Calculated properties

orthorhombic indium monoiodide [Cmcm] (uniaxial [010] strain of +1.6%) was studied in HSE06@PBE, where its calculated smallest valence-to-conduction band gap at the same k-point equals 1.813 eV.